Simulation summary

When hafnium molybdenum tungsten oxide (Hf$_2$MoWO$_{10}$) (No. 8) is calculated with PBE (remark: doubtful: it includes the strain energy of another functional's geometry), the mixing enthalpy with respect to Pm HfWO$_5$ and Pm HfMoO$_5$ is 1.320 meV atom⁻¹. We ran LDA on Ag2As2S3Te3 (Cm) and found that its ΔE$_f$ is 0.0 eV atom⁻¹.